Computed values

polar orthorhombic (Pca21) HfO2 with Sn on 12.5% of the cation sites, stress-free, one quasi-random Hf28Sn4O64 cell
functional: r2SCAN
remark: not checked against measurements
average ion-clamped dielectric constant ε∞: 4.68

cubic yttria (No. 206), missing Y atom (v_Y), charge -2, spin 1/2, on the Y site with 6 O at a mean 2.28 Å, about C1 symmetry, nucleus: Y with 6 O at 2.24 to 2.30 Å, 4.37 Å from the atom with the most spin
functional: DD-PBE0 on HSE06 geometries
remark: this charge is never the stable one
atomic spin population (Voronoi partitioning): 0.001 electrons